First-principles data

## gas-phase dissociative ionization e⁻ + GeMe2I → GeMe2 + I⁺ + 2 e⁻
r2SCAN-D4//ωB97X-D3(BJ) results
remark: not checked against measurements; a structure keeps a stray imaginary mode
Eth (thermochemical, 0 K): 12.53 eV

## O at an interstitial site in amorphous Ga-Zn oxide (Ga:Zn = 5:1 at. ratio), at a site where it rests at charge 0 as a peroxide ion, with O bonded to Ga at 1.94 Å, Ga at 2.27 Å, and O bonded to Ga at 1.92 Å, Zn at 2.25 Å, Ga at 2.32 Å
DD-PBE0 results
remark: a learned potential made the glass; not checked against measurements, and a related check on crystals missed; a single hole may be bound too weakly; one site in one model
E_CBM - E(-1/0): 2.50 eV
E_CBM - E(-2/-1): 2.38 eV
E(-1/0) - E_VBM: 2.18 eV
E(-2/-1) - E_VBM: 2.30 eV

## one Ti atom on free-standing monolayer h-BN with a single B vacancy whose 3 rim atoms are replaced by O
rev-vdW-DF2 on r2SCAN+rVV10 geometries results
remark: not checked against measurements
barrier to cross the sheet from its landing position: 2.15 eV

## interstitial O at the coincidence interface of Si-terminated CoSi2(111) with N-terminated WC-type TaN(0001), one solute atom per 0.86 nm², matched at 7:12 surface cells, rotated by 10.9°, TaN strained by -2.2% and -2.2%
r²SCAN results
remark: not checked against measurements; an idealized interface, with no sites tried inside the TaN; a lower structure may exist; the clean interface may be only metastable; the fracture surfaces are metastable; a lower, rearranged form isn't counted; the conductor would break within itself first
bulk-to-free-surface segregation energy of an interstitial solute, bulk CoSi₂ to TaN fracture surface (negative ⇒ segregation favoured): -2.13 eV

## amorphous In-Ga-Zn oxide (In:Ga:Zn = 2:1:1), In atom (with a share of the trapped electrons; neighbours O at 2.14, 2.16, 2.28 and 2.60 Å; nearest metal In at 2.84 Å; 4.36 Å from the defect) at interstitial H (charge -1; as a hydroxyl; nearest metals Ga at 2.4 Å, In at 2.5 Å, In at 2.6 Å, Zn at 2.7 Å and In at 3.0 Å)
HSE06 ΔSCF on r2SCAN geometries results
remark: not checked against measurements; a learned potential made the glass; it may ionize in a larger cell; metals trap two of the electrons, and in HSE06 such forms are almost never as stable as charge +1; without the cell's charged background, about 0.2 eV higher per unit of positive charge
In 3d binding energy relative to the average for indium in the defect-free film: -0.31 eV

## gaseous Mo(CO)2(NO), name: dicarbonyl(nitrosyl)molybdenum
binary-encounter-Bethe (BEB) theory on Hartree-Fock orbitals with an ωB97M-V threshold results
remark: not checked against measurements; its ionization threshold is unsure; Hartree-Fock's electronic state may differ from DFT's
k_ion (Maxwellian electrons, kBT = 2 eV): 6.6e-16 m³/s
k_ion (Maxwellian electrons, kBT = 3 eV): 3.7e-15 m³/s
k_ion (Maxwellian electrons, kBT = 5 eV): 1.9e-14 m³/s
k_ion (Maxwellian electrons, kBT = 10 eV): 8.8e-14 m³/s

## SiF3 adsorbed on Ir(211) precovered with 16.4 Si per nm², 1.09 nm² cell
r2SCAN+rVV10//rev-vdW-DF2 results
remark: the same calculation in rev-vdW-DF2 missed its lab check on clean surfaces; the surface itself rearranges; the layer rearranges into a lower form than its reference; the layer is metastable
formation energy relative to HF(g), SiH₄(g) and H₂(g): -5.06 eV
ΔE_ads relative to the clean surface (positive = weaker adsorption): 0.70 eV

## neutral Na atom interacting with a neutral Sr atom in vacuum, lowest-energy spin-unrestricted solution found
scalar-relativistic r2SCAN results
spin-squared expectation value ⟨S²⟩ at 1.1 Å: 0.83
spin-squared expectation value ⟨S²⟩ at 1.2 Å: 0.83
spin-squared expectation value ⟨S²⟩ at 1.3 Å: 0.83
spin-squared expectation value ⟨S²⟩ at 1.4 Å: 0.93
spin-squared expectation value ⟨S²⟩ at 1.5 Å: 0.91
spin-squared expectation value ⟨S²⟩ at 1.6 Å: 0.90

## the reaction Mo((CH3)3CN)2(N(CH3)2)2* + O* → Mo((CH3)3CN)2(CH3NCH2)(N(CH3)2)* + OH* on Mo(110) precovered with 9.1 O per nm², 1.75 nm² cell
harmonic transition-state theory on r2SCAN+rVV10//rev-vdW-DF2 results
remark: the same calculation in rev-vdW-DF2 missed its lab check on clean surfaces' barriers; the layer rearranges into a higher form than its reference, and a lower one may exist; may be too fast, as any rise to the separated fragments isn't counted
log10 of the forward rate constant in s⁻¹ at 200 °C, per site at unit coverages: -1.3
log10 of the forward rate constant in s⁻¹ at 300 °C, per site at unit coverages: 1.2
log10 of the forward rate constant in s⁻¹ at 400 °C, per site at unit coverages: 2.9

## capture of a free electron by vapor-phase SiOF(OH) with dissociation to SiOF⁻ + OH
CCSD(T)//ωB97X-D3(BJ) results
remark: not checked against measurements
Eth (thermochemical, 0 K): 2.41 eV

## gas-phase reaction As(OiPr)3 + NH3 → As(NH2)(OiPr)2 + iPrOH
ωB97M(2)//PBE0-D3(BJ) results
remark: not checked against measurements
ΔH_rxn at 298 K: 34.4 kJ mol⁻¹

## monoclinic Ga₂O₃, Ga-site Cu (CuGa), charge +1, spin 3/2, on the Ga site with 6 O at a mean 2.00 Å, about Cs symmetry, nucleus: Cu with 6 O at 1.94 to 2.03 Å, part of the defect and with the most spin
PBEsol on HSE06 geometries results
remark: transition-metal guests' couplings missed their lab check; not a gapped ground state in this method; much of the isotropic part may be the PAW potential's error; the orbital term is left out, and may be large
copper-63 isotropic hyperfine parameter: -130 MHz

## low-density a-InGaZnO₄ model with ρ = 5.24 g·cm⁻³, O atom (neighbours Ga at 1.80 Å (which has 4 O), Zn at 1.92 Å (4 O), Zn at 1.94 Å (2 O); 2.68 Å from the defect) at an O vacancy (charge 0; the missing O was bonded to 1 Ga and 2 Zn; nearest metals Zn at 1.4 Å, Zn at 1.6 Å, Ga at 1.6 Å, Zn at 3.5 Å and Ga at 3.6 Å)
LAK with a full core hole on r2SCAN geometries results
remark: such values missed their lab check; a learned potential made the glass
oxygen K-edge absorption threshold shift ΔE relative to the same atom in the absence of the defect: -0.11 eV
change in oxygen K-edge X-ray absorption centroid energy from that of the same atom without the defect: 0.10 eV

## an O vacancy in amorphous In-Zn oxide (In:Zn = 1:3), mean over O sites bonded to 1 In + 3 Zn
r²SCAN results
remark: a learned potential made the glass; not checked against measurements
energy relative to the average O site, charge +2: -0.03 eV

## B33 ZrAl
RPBE + Boltzmann transport results
remark: the same calculation in r2SCAN missed its lab check
phonon-limited electrical resistivity along a at 373 K: 26.7 μΩ cm
electron-phonon resistivity at 373 K along [010]: 71.0 μΩ cm
phonon-limited electrical resistivity along c at 373 K: 59.9 μΩ cm
ρph,avg at 373 K (average over directions): 44.0 μΩ cm

## product complex of the gas-phase ligand exchange Pt(acac)2 + AlH3 → PtH(acac) + AlH2(acac), singlet; acac: acetylacetonate
ωB97X-D3(BJ) results
entropy with respect to the infinitely separated reactants (298 K, 1 bar): -132.7 J/(mol K)
length of the extra platinum-aluminum bond connecting the two reaction partners: 2.46 angstrom
Mayer bond order of the additional Pt–Al bond between the two reactants: 0.62
Hirshfeld charge of the first reactant fragment: 0.12 e